Simulation summary

amorphous In2O3, In atom (bonded to 6 O at 2.13 to 2.25 Å), quenched structure 6, no defects by r2SCAN (remark: such values missed their lab check, which had only other elements; a learned potential made the glass) => ¹¹⁵In NQCC (C_Q) -156 MHz, asymmetry parameter of the nuclear quadrupole interaction 0.33
amorphous In-Ga oxide (In:Ga = 3:1), In atom (bonded to 6 O; 3.57 Å from the defect) at interstitial H (charge -1; as H on metal; nearest metals Ga at 1.6 Å, In at 2.3 Å, In at 3.0 Å, Ga at 3.4 Å and In at 3.5 Å) by r2SCAN (remark: such values missed their lab check, which had only other elements; a learned potential made the glass; usually not the lowest form at this charge; includes a lasting rearrangement of the glass) => ¹¹⁵In NQCC (C_Q) 190 MHz, asymmetry parameter of the nuclear quadrupole interaction 0.73
amorphous In-Ga-Zn oxide (In:Ga:Zn = 1:4:1), In atom (with a share of the trapped electrons; neighbours O at 2.17, 2.19, 2.29 and 2.32 Å; nearest metal Zn at 2.57 Å; 4.3 Å from the defect) at interstitial H (charge -1; as a hydroxyl; nearest metals Zn at 2.3 Å, Ga at 2.3 Å, In at 2.5 Å, Ga at 2.8 Å and Ga at 3.0 Å) by r2SCAN (remark: such values missed their lab check, which had only other elements; a learned potential made the glass; metals trap two of the electrons, and in HSE06 such forms are almost never as stable as charge +1) => ¹¹⁵In NQCC (C_Q) 395 MHz, asymmetry parameter of the nuclear quadrupole interaction 0.30
amorphous In-Zn oxide (In:Zn = 5:1), In atom (bonded to 6 O at 2.12 to 2.34 Å) (the 2nd highest in coupling of 3 such), defect-free, quenched sample 4 by HSE06 on r2SCAN geometries (remark: such values missed their lab check, which had only other elements; a learned potential made the glass; the sign means little, as η is near 1) => ¹¹⁵In NQCC (C_Q) -136 MHz